{"formula": "Ga at the Σ19 (116)[1-10] symmetric tilt grain boundary in bcc Mo", "case": "one solute atom per 0.61 nm²", "xc": "r²SCAN", "remark": "not checked against measurements", "energy change on moving the solute from a substitutional site in bulk Mo to its most stable site on either fracture surface [eV]": -1.85}
{"formula": "Co monomer on bare InP(110)", "case": "surface reactions not excluded", "xc": "PBEsol", "remark": "the same calculation in r2SCAN+rVV10 missed its lab check; an atom lies within the surface; it reacts with the surface, and a lower structure may well be missing", "adatom binding energy E_b, free-atom reference (positive = bound) [eV]": 4.48}
{"formula": "non-crystalline In-Zn oxide of metal composition In:Zn = 1:3", "case": "O atom (bonded to 1 In and 3 Zn at 1.93 to 2.26 Å), pristine, quenched model 5", "xc": "HSE06 on r2SCAN geometries", "remark": "such values missed their lab check; a learned potential made the glass", "¹⁷O quadrupole coupling constant (C_Q) [MHz]": -2.13}
{"formula": "reaction of NbBr₅ with SiH₂Cl₂ to form Nb(SiHCl₂)Br₄ and HBr in the gas phase", "xc": "CCSD(T)//ωB97X-D3(BJ)", "remark": "not checked against measurements; an atom bridges the metal and another atom in the product", "ΔH of reaction at 298 K [kJ mol⁻¹]": 84.0}
{"formula": "low quartz (SiO₂)", "case": "fluorine incorporated on the oxygen sublattice paired with sulfur incorporated on the oxygen sublattice, charge 0, spin 1/2, about C1 symmetry, nucleus: Si with 2 O at 1.62 to 1.64 Å and 1 S at 2.11 Å, with the most spin", "xc": "HSE06", "remark": "this charge is never the stable one", "Voronoi spin population of the atom [electrons]": 0.592, "s-projected spin magnetization within the atom's PAW sphere [electrons]": 0.115, "atomic p spin population ρ_p (PAW sphere) [electrons]": 0.167, "d-projected spin magnetization within the atom's PAW sphere [electrons]": 0.014}
{"formula": "non-crystalline In-Zn oxide of metal composition In:Zn = 5:1", "case": "O atom (bonded to 4 In; to 3 In without the defect; 3.90 Å from the defect) at an O vacancy (charge +2; the missing O was bonded to 3 In and 1 Zn; nearest metals Zn at 1.3 Å, In at 2.3 Å, In at 2.4 Å, In at 2.9 Å and Zn at 3.2 Å)", "xc": "HSE06 on r2SCAN geometries", "remark": "such values missed their lab check; a learned potential made the glass; includes a lasting rearrangement of the glass; the sign means little, as η is near 1", "¹⁷O quadrupole coupling constant (C_Q) [MHz]": 2.44}
{"formula": "wurtzite CdS", "sg": "P6₃mc", "case": "rhodium incorporated on the cadmium sublattice", "xc": "DD-RSH-CAM", "d_min(Rh–S), q = -1 [Å]": 2.45, "off-centre displacement of the Rh atom at charge -1 [Å]": 0.23}
{"formula": "GaAlAs2 (P-4m2) with Se on 1.56% of the As sites (3.4×10²⁰ cm⁻³)", "case": "ordered alloy, periodic array of neutral dopants, at the undoped r2SCAN lattice, no spin-orbit coupling", "xc": "TASK on r2SCAN geometries", "remark": "not checked against measurements", "shift of the lowest split CBM level upon doping [eV]": -0.083, "unfolding weight of the lowest-energy CBM sublevel [%]": 44, "doping-induced shift of the second-lowest level of the split conduction band edge [eV]": -0.026, "spectral weight of the second-lowest sublevel of the split CBM [%]": 49}
{"formula": "N-doped tetragonal (P42/nmc) Hf₀.₅Zr₀.₅O₂ with N on 3.12% of anion sites and charge-compensating O vacancies on 1.56% of O sites", "case": "in-plane lattice fixed to the polar phase's (001) plane at -2% biaxial strain, most stable orientation of this phase, one Hf₁₆Zr₁₆O₆₁N₂ special quasirandom structure", "xc": "r2SCAN+rVV10", "remark": "the tetragonal cell is distorted, and is tetragonal only on average", "mass density ρ [g/cm^3]": 8.475, "effective frequency of the polar phonons [cm⁻¹]": 233}
{"formula": "rhombohedral YOF", "sg": "R3̄m", "case": "nitrogen incorporated on the oxygen sublattice", "xc": "HSE06", "remark": "the host's gap may be too narrow; not checked against measurements", "transition level ε(4+/2+) measured from the VBM [eV]": 1.77, "transition level ε(4+/2+) measured down from the CBM [eV]": 4.87, "transition level ε(0/1−) measured from the VBM [eV]": 2.50, "transition level ε(0/1−) measured down from the CBM [eV]": 4.14}
{"formula": "WC", "sg": "P6̄m2", "case": "rhodium diffusion by exchange with a vacancy, on the W sublattice, in a pair with one W vacancy", "xc": "RPBE on r2SCAN geometries", "remark": "not checked against measurements", "impurity–vacancy binding energy (positive if attractive) [eV]": 0.62}
{"formula": "P-transfer step from adsorbed PCH₃ to the Cu(111) surface, PCH₃* → CH₃* + P*", "xc": "harmonic transition-state theory on rev-vdW-DF2", "remark": "this method missed its lab check on barriers", "log₁₀ of the forward rate constant k_f (s⁻¹) at 200 °C": -0.3, "log₁₀ of the forward rate constant k_f (s⁻¹) at 300 °C": 2.0, "log₁₀ of the forward rate constant k_f (s⁻¹) at 400 °C": 3.6, "300 °C reverse rate constant per site at unit coverages, log10(k/s⁻¹)": 7.7}